formula; system; functional; remark; shortest bond from adsorbate N to surface Ru [Å]
SiH3(NMe2) adsorbed on Ru(0001), with a quarter layer of O in hcp hollows (2×2); not dissociated, surface concentration 0.99E14 cm-2; rev-vdW-DF2; at best metastable, as a reacted form is lower in r2SCAN+rVV10; 2.42